First-principles data

| Compound | Symmetry | System | Functional | CQ(⁶⁹Ga) [MHz] | η | Voronoi atomic spin population ρ [electrons] | s-projected spin magnetization within the atom's PAW sphere [electrons] | Integrated p spin density inside the atomic PAW sphere [electrons] | d-projected spin magnetization within the atom's PAW sphere [electrons] |
|---|---|---|---|---|---|---|---|---|---|
| wurtzite GaN | P6_3mc, hexagonal | Cd–S defect pair (Cd_Ga–S_N), charge +1, spin 1/2, about C1 symmetry, nucleus: Ga with 4 N at 1.93 to 1.95 Å, 1.95 Å from the atom with the most spin, the lower in isotropic coupling's size of 2 such | HSE06 | 12.6 | 0.40 | -0.005 | -0.005 | -0.008 | 0.009 |